{"compound": "GeBi2Se2Te2", "system": "2D slab", "method": "HSE06@PBE", "calculated VBM–CBM gap [eV]": 0.39}
{"compound": "RuZrBa2O6", "space_group": "Fm-3m", "system": "under biaxial strain of -2% in the (001) plane", "method": "PBE", "theoretical density [g/cm³]": 6.818, "nearest-neighbor distance averaged over all atoms [Å]": 2.179, "shortest Ru–neighbor distance in the first coordination shell [Å]": 1.983, "longest Ru–neighbour distance in the first coordination sphere [Å]": 2.044, "ε_⊥ (normal to the (001) plane) [%]": 1.227}